Calculated properties

With B3LYP-D4/C-PCM with 12 explicit outer waters, we obtain for [MoO2(C9H6NO)(OH)(H2O)] dissolved in water (octahedral, singlet, ligand bound by 1 phenolic O and 1 ring N; ligand, in any protonation state: 8-hydroxyquinolinate) a mean bond length from Mo to the ligand's phenolic O of 2.028 Å, a d_av(Mo–N_ring) of 2.329 Å, a Mo–oxo bond length (avg.) of 1.716 Å, a mean Mo–OH bond distance of 1.881 Å, an average Mo–O distance to the coordinated water molecules of 2.360 Å and a number of hydrogen bonds accepted from the solute by outer-shell water molecules of 3.